Calculated properties

CeCoGa5 (space group P4/mmm, no. 123)
functional: r2SCAN
volume per atom: 18 Å^3/atom

LaSc3 (space group P-6m2, no. 187)
functional: r2SCAN
volume per atom: 28 Å^3/atom

BaY2Ag3 (space group P4/mmm, no. 123)
functional: r2SCAN
volume per atom: 27 Å^3/atom

SrCaGeS4 (space group P21/m)
functional: r2SCAN
volume per atom: 24 Å^3/atom

PuBr2Cl2 (space group Cmmm, no. 65)
functional: r2SCAN+rVV10
volume per atom: 31 Å^3/atom

LaY2Pd2AgIn3 (space group Amm2, no. 38)
functional: r2SCAN
volume per atom: 23 Å^3/atom

Ti2Ni4Zn3 (space group C2/m, no. 12)
functional: r2SCAN
volume per atom: 12 Å^3/atom

Ti5Rh6Sn (space group Immm, no. 71)
functional: r2SCAN
volume per atom: 15 Å^3/atom

Tl2SrZnF6 (space group C2/m, no. 12)
functional: r2SCAN
volume per atom: 17 Å^3/atom

Ti3Ni4Al2 (space group P-3m1, no. 164)
functional: r2SCAN
volume per atom: 13 Å^3/atom

Mg2Al (space group Cmcm, no. 63)
functional: r2SCAN
volume per atom: 20 Å^3/atom

Sc2Co2Si (space group C2/c)
functional: r2SCAN
volume per atom: 15 Å^3/atom

Eu2ZnN2 (space group I4/mmm, no. 139)
functional: r2SCAN
volume per atom: 17 Å^3/atom

Mg3TiO2(BO3)2 (space group Pmc21)
functional: r2SCAN
volume per atom: 10 Å^3/atom

ordered Zr0.5Ti0.5Co (space group P4/mmm, no. 123)
functional: r2SCAN
volume per atom: 15 Å^3/atom

Zr12AuIn3 (space group P4/mmm, no. 123)
functional: r2SCAN
volume per atom: 22 Å^3/atom